| compound | space group | system | method | remark | result |
|---|---|---|---|---|---|
| Ta2NiIrPt2Zn2 | No. 21 | (001) in-plane biaxial strain of -1.6% | DFT-r2SCAN | - | average volume per atom 14.4 Å³ per atom |
| NaLiNi2O4 | No. 2 | - | DFT-r2SCAN | - | magnetization M 0.25 μB per atom |
| β-zirconium molybdate | - | under uniaxial strain of -1.6% in the [010] direction | DFT-r2SCAN | without LO-TO splitting | top zone-centre optical mode 1023 1/cm |
| Sn3MgO4 | Amm2 | - | r²SCAN+rVV10 | - | lowest zone-center optical phonon frequency (negative if imaginary) 84.76 1/cm |
| Ag2CdSnTe4 | I-42m | - | DFT-PBEsol | - | c44 19.19 GPa; Hill-averaged Poisson ratio 0.363; polycrystalline P-wave velocity 3.213 km/s; isotropic aggregate VS 1.488 km/s; elastic Debye temperature θD 155.9 K |
| Hf2ZrS6 | No. 8 | - | DFT-r2SCAN | - | average volume per atom 22.8 Å³ per atom |
| NaLaHf2O6 | No. 146 | - | DFT-PBEsol | doubtful | lowest zone-center optical phonon frequency (negative if imaginary) 88.31 1/cm |
| Rb2AcYS4 | No. 10 | - | DFT-r2SCAN | - | density 4.216 g/cm³; average distance from each atom to its closest neighbor 2.972 Å; lattice constant a 7.400 Å; unit cell dimension b 4.262 Å; unit-cell edge length c 8.063 Å; β (conventional cell) 107.7 deg |
| In2CO | No. 122 | - | DFT-HSE06 | - | computed lowest direct bandgap 0.800 eV |
| BaCaPF | P4/nmm | - | DFT-PBEsol | - | lowest zone-center optical phonon frequency (negative if imaginary) 43.77 1/cm; average electronic part of the relative permittivity 5.398; isotropically averaged refractive index n(λ → ∞) 2.323 |
| MgRhGa | No. 189 | - | PET-MAD-S 1.6 (machine-learned potential) | - | lowest zone-center optical phonon frequency (negative if imaginary) 72.39 1/cm |
| HgInAlTe4 | No. 82 | - | DFT-PBEsol | - | c13 23.59 GPa; c33 39.65 GPa; c44 22.50 GPa; Hill-averaged Poisson ratio 0.274; polycrystalline P-wave velocity 2.787 km/s; isotropic aggregate VS 1.556 km/s |
| KMg4SbBi2 | No. 123 | - | DFT-r2SCAN | doubtful: two programs disagree under PBEsol | average electronic part of the relative permittivity 8.976; isotropically averaged refractive index n(λ → ∞) 2.996 |
| As3P | No. 2 | - | PET-OMAD-S+D3(BJ) (machine-learned potential) | - | lowest zone-center optical phonon frequency (negative if imaginary) 66.28 1/cm |
| ordered AlP0.625Sb0.375 | No. 6 | (010) in-plane biaxial strain of +2.25% | B1WC | - | computed lowest direct bandgap 1.241 eV |
| TaVCu6Zn4 | No. 139 | shear strain of +2.4% between the [110] and [001] directions | DFT-r2SCAN | - | computed bandgap 0.00 eV |
| Pb3GeS4 | No. 166 | - | DFT-r2SCAN | doubtful | harmonic average of the effective mass of holes over crystal directions 0.122 mₑ |
| NbRh7 | No. 225 | - | DFT-PBEsol | without LO-TO splitting | top zone-centre optical mode 252 1/cm |
| ZrSe5 | No. 63 | under uniaxial strain of -1.6% in the [001] direction | PET-OMAD-S+D3(BJ) (machine-learned potential) | without LO-TO splitting | top zone-centre optical mode 299 1/cm |
| Cu3Zn2Al | No. 65 | - | DFT-PBEsol | without LO-TO splitting | top zone-centre optical mode 304 1/cm |
| Ag2GeTe2O | No. 36 | - | MACE-MPA-0 (machine-learned potential) | - | bulk elastic modulus 25 GPa |
| Ti2Nb3Fe | No. 166 | - | DFT-HSE06 | - | computed bandgap 0.00 eV |
| ScPbIO6 | No. 149 | - | MACE-MPA-0 (machine-learned potential) | without LO-TO splitting | top zone-centre optical mode 663 1/cm |
| YSc2InN4 | I-4m2 | -2.4% biaxial strain in the (001) plane, other dimensions held | DFT-HSE06 | - | computed lowest direct bandgap 1.790 eV |
| V4Ni | No. 12 | (001) in-plane biaxial strain of +1.5% | PET-OMat-S (machine-learned potential) | without LO-TO splitting | top zone-centre optical mode 275 1/cm |
| MgCd3Zn3Te7 | No. 160 | - | DFT-r2SCAN | without LO-TO splitting | top zone-centre optical mode 280 1/cm |
| In5Cu | No. 164 | - | optB88-vdW | - | density of states within about 0.2 eV of the Fermi energy 0.461 states/eV per atom |
| BeCd2ZnS4 | No. 160 | under uniaxial strain of -2.4% in the [11-20] direction | DFT-r2SCAN | - | computed lowest direct bandgap 1.906 eV |
| Cd2HgZnSTe3 | No. 38 | - | DFT (LDA) | - | average volume per atom 29.3 Å³ per atom |
| La6Sb3Se2S | C2/m | -1.5% uniaxial strain along [010] | CHGNet 0.3.0 (machine-learned potential) | - | strain energy per atom 1.705 meV/atom; applied uniaxial stress (σ > 0 for tension) -1.229 GPa |
| zinc-blende Si0.5Ge0.5 | - | under 3 GPa | PET-OMAD-S (machine-learned potential) | - | bulk elastic modulus 90 GPa |
| NiZnSn2O6 | No. 146 | - | DFT-HSE06 | - | magnetization M 0.20 μB per atom |